## TiN (titanium nitride) (#225), ordered alloy with vanadium at a site fraction x = 1/8 on the titanium sublattice, neutral Ti7VN8 cell of symmetry Fm-3m, in tension along [100], other stresses relaxed
RPBE results
remark: not checked against measurements; earlier instabilities weren't tested; the pure host has one before its peak; too small to tell from the k-mesh's error
relative change in ideal tensile strength (ITS) compared with the undoped material: -0.4 %

## Mo (Im-3m), ordered alloy with V on 1 of 16 Mo sites, neutral Mo15V cell of symmetry Pm-3m, in tension along [100], other stresses relaxed
r²SCAN results
remark: not checked against measurements; earlier instabilities weren't tested; too small to tell from the k-mesh's error
relative change in ideal tensile strength (ITS) compared with the undoped material: -1.8 %

## Cu (copper) (#225), periodically ordered alloy containing 1 Os_Cu per 16 Cu lattice sites, neutral Im-3m Cu15Os cell, [110] uniaxial tensile loading, all other stresses relaxed to zero
RPBE results
remark: not checked against measurements; earlier instabilities weren't tested; too small to tell from the k-mesh's error
relative change in ideal tensile strength (ITS) compared with the undoped material: -0.1 %

## W (tungsten) (#229), periodically ordered alloy containing 1 Nb_W per 16 W lattice sites, W15Nb (Pm-3m), neutral cell, [100] uniaxial tension with lateral and shear stresses relaxed
RPBE results
remark: not checked against measurements; earlier instabilities weren't tested; too small to tell from the k-mesh's error
relative change in ideal tensile strength (ITS) compared with the undoped material: 1.3 %